Simulation summary

When MnP-type RhSi(010) with one adsorbed Cl atom per cell (142 Å² surface cell) is calculated with r²SCAN, the average Si-Cl bonding distance, added atoms to substrate atoms is 2.10 Å.
When the gas-phase dissociative electron attachment e⁻ + MoH(CO)2 → Mo(CO)2⁻ + H is calculated with r2SCAN-D4//ωB97X-D3(BJ) (remark: not checked against measurements), the reaction threshold energy from thermochemistry at 0 K is 1.40 eV.
We ran HSE06 on r2SCAN geometries on an O atom (bonded to 2 In and 2 Zn; 2.83 Å from the defect) at an O vacancy holding two H (charge +2; as one H on metal and a hydroxyl; the missing O was bonded to 3 In and 1 Zn; nearest metals In at 2.0 Å, In at 2.5 Å, In at 2.6 Å, Zn at 2.6 Å and In at 3.6 Å) in In-Ga-Zn oxide (amorphous, 5:1:3 metal atomic ratio) (remark: such values missed their lab check; a learned potential made the glass) and found that its ¹⁷O quadrupole coupling C_Q (eQV_zz/h) is 2.72 MHz.
When an O atom (bonded to 3 Ga and 1 Zn; 2.51 Å from the defect) at an O vacancy holding one H (charge -1; as H on metal; the missing O was bonded to 1 In, 1 Ga and 2 Zn; nearest metals Zn at 1.9 Å, Ga at 1.9 Å, In at 2.3 Å, Zn at 2.4 Å and Ga at 3.5 Å) in InGaZnO₄ (amorphous, low density, 5.53 g/cm³) is calculated with r²SCAN (remark: such values missed their lab check; a learned potential made the glass; it may ionize in a larger cell; metals trap two of the electrons, and in HSE06 such forms are almost never as stable as charge +1), the ¹⁷O quadrupole coupling C_Q (eQV_zz/h) is 4.83 MHz and the EFG asymmetry parameter η is 0.35.